We ran transition-state theory on HSE06-D3(BJ)//r2SCAN+rVV10 on the reaction O-H* + SiMe3(NMe2) → O-SiMe3* + HNMe2 (SiMe3(NMe2) = (dimethylamino)trimethylsilane) on a-SiO₂ in the dried state (surface concentration of free OH: 1.4/nm²) with Si sites that are strained and exposed (surface cell area 1.45 nm², p = 10 Pa) (remark: r2SCAN+rVV10 missed its lab check on sticking probabilities; one patch of a glass that a learned potential made; the slab has a lower form; with estimated vibrations) and found that its log10 of the forward rate constant from the adsorbed state (s⁻¹) at 250 °C is 1.2.